Na2LiSc3Se6 [C2/m] was studied in r²SCAN, where its modulus of the lithium nuclear quadrupole coupling e²Qq/h equals 0.018 MHz and its highest pure quadrupole resonance frequency of lithium equals 0.009 MHz.
Co1 Hf2 Sc1 [Pnma, orthorhombic] was studied in r²SCAN, where its modulus of the hafnium nuclear quadrupole coupling e²Qq/h equals 1292 MHz, its highest pure quadrupole resonance frequency of hafnium equals 263 MHz, its EFG tensor eigenvalue Vzz for Co equals 8.11 ×10²¹ V/m², its asymmetry parameter of the electric field gradient at Co equals 0.11, its modulus of the cobalt nuclear quadrupole coupling e²Qq/h equals 82.3 MHz and its highest pure quadrupole resonance frequency of cobalt equals 17.6 MHz.
Within r2SCAN+rVV10, CaZnBi [C2/m] is found to have a modulus of the zinc nuclear quadrupole coupling e²Qq/h of 15.7 MHz, a highest pure quadrupole resonance frequency of zinc of 4.30 MHz, an EFG tensor eigenvalue Vzz for Bi of 12.4 ×10²¹ V/m², an asymmetry parameter of the electric field gradient at Bi of 0.45, a modulus of the bismuth nuclear quadrupole coupling e²Qq/h of 127 MHz and a highest pure quadrupole resonance frequency of bismuth of 20.8 MHz.
Within r2SCAN+rVV10, Ba1 I1 P1 Sr1 [R3m, rhombohedral] is found to have a modulus of the strontium nuclear quadrupole coupling e²Qq/h of 26.1 MHz, a highest pure quadrupole resonance frequency of strontium of 4.35 MHz, an EFG tensor eigenvalue Vzz for P of 1.30 ×10²¹ V/m², an asymmetry parameter of the electric field gradient at P of 0.00, an EFG tensor eigenvalue Vzz for I of 1.57 ×10²¹ V/m² and an asymmetry parameter of the electric field gradient at I of 0.00.